Computed values

N₈Sc₆W (#225)
functional: DFT-LDA
bulk modulus: 210 GPa

La₄N₅Zr (#12)
functional: r2SCAN meta-GGA
bulk modulus: 130 GPa

AuBGe₃₈Ni₃₄PdPt₄Sn (#8)
functional: r2SCAN meta-GGA
bulk modulus: 146 GPa

ZrBeSi (P63/mmc)
functional: r2SCAN meta-GGA
bulk modulus: 145 GPa

Cr4AlB5 (Cmcm)
functional: r2SCAN meta-GGA
bulk modulus: 220 GPa

AsHf₂Si₂Te (#53)
functional: r2SCAN meta-GGA
bulk modulus: 106 GPa

Ac₃Al₂FeO₉ (#164)
functional: r2SCAN+U
bulk modulus: 196 GPa

F₂La₃N₂ (#166)
functional: r2SCAN+D4
bulk modulus: 57 GPa

Zr2MoO7 (P21/c)
functional: r2SCAN meta-GGA
bulk modulus: 61 GPa

N₁₀Pb₂S₃Sc₁₄ (#187)
functional: r2SCAN meta-GGA
bulk modulus: 129 GPa

Hf₆N₉Rb₂ (#162)
functional: r2SCAN meta-GGA
bulk modulus: 113 GPa

BaZr4N6 (P2/m)
functional: r2SCAN meta-GGA
bulk modulus: 143 GPa